Within PBE, 2H-SiC (started as wurtzite) is found to have an energy relative to the P63mc (form 1) structure of 3.48 meV/atom.
Within Stillinger-Weber (force field), zinc-blende ZnS [F-43m] is found to have an energy relative to the P63mc (form 1) structure of -0.01 meV/atom.